Simulation summary

| formula | space group | theory | formation energy per atom [eV/atom] |
|---|---|---|---|
| ScMgPd2 | Fm-3m | r²SCAN | -0.83 |